Computed values

formula & space group & case & theory & remark & result & lab value \\
\hline
orthorhombic Pt$_5$Cu & No. 65 & - & EAM (force field) & - & isotropic shear modulus μ (Hill approximation) 74.54 GPa; Hill Young's modulus E$_H$ 205.1 GPa; Poisson's ratio (Hill) 0.376; aggregate compressional wave velocity V$_P$ 4.312 km s⁻¹; polycrystalline shear wave velocity 1.925 km s⁻¹; elastic-constant Debye temperature T$_D$ 266.4 K & - \\
monoclinic Zr$_2$RhAu$_6$ & No. 12 & (100) slab, 12.0-Å-thick slab & DFT-LDA & - & work function 4.9 eV & - \\
NdNi₂B₂C & I4/mmm & - & r2SCAN meta-GGA & - & largest local magnetic moment (spin contribution) 2.686 μB & - \\
PdPtF8 & Imm2 & - & SCAN+rVV10 & - & calculated band gap E$_g$ 1.1 eV & - \\
tetragonal Y$_2$Ni$_4$CuP$_3$ & No. 115 & neutral P-site vacancy (5-fold site), 40-atom supercell & GGA-PBEsol & - & near-Fermi-level density of states (DOS, window half-width ≈ 0.4 eV) 0.554 states/eV per atom & - \\
HfSn$_2$S$_3$Se$_3$ & - & neutral Sn antisite on the Se site (next to 2 Hf and 1 Sn) in a sheet, 27-atom supercell & TM & doubtful & EA 5.2 eV & - \\
Ti2CrIr & Fm-3m & (110) surface, 8.6 Å film & DFT-LDA & - & magnetization M 0.4 μB/atom & - \\
FeGeO$_3$ clinopyroxene & - & (001) slab, 10.0-Å-thick slab & HSE06 hybrid DFT & - & EA 4.2 eV & - \\
orthorhombic YScAg$_4$ & No. 65 & - & HISS & - & calculated band gap E$_g$ 0.0 eV & - \\
tetragonal Ta$_3$WRu$_2$ & No. 123 & - & GGA-PBEsol & - & bulk elastic modulus 269 GPa & - \\
cubic Pd$_3$In & No. 221 & Cd-for-Pd substitution, 1 out of 24 & HSE06 hybrid DFT & - & substitutional energy -0.7 eV & - \\
CaRhGa3 & I4mm & (100) surface, 8.4 Å film & GGA-PBEsol & - & work function 3.6 eV & - \\
Ti2In5 & P4/mbm & - & r²SCAN+SOC & - & near-Fermi-level density of states (DOS, window half-width ≈ 0.4 eV) 0.620 states/eV per atom & - \\
orthorhombic TaIr & No. 51 & Cu-for-Ir substitution (site 1 of 2), 1 out of 12 & r²SCAN-L & - & near-Fermi-level density of states (DOS, window half-width ≈ 0.4 eV) 0.769 states/eV per atom & - \\
AsP & - & ultrathin sheet & r2SCAN meta-GGA & - & a 3.434 angstrom; b lattice parameter 5.928 angstrom; thickness between the outermost atoms 1.427 angstrom & - \\
monoclinic In$_2$GaAlP$_4$ & No. 7 & neutral P-site vacancy (next to 1 Ga and 3 In), 32-atom supercell & HSE06 hybrid DFT & - & calculated largest eigenvalue gap in the neighborhood of the Fermi level 1.116 eV; calculated energy separation between the highest filled and lowest empty states 0.000 eV & undoped Al0.25Ga0.25In0.5P (alloy, F-43m): band gap 2.25 eV (disordered alloy, at direct-indirect crossover composition) \\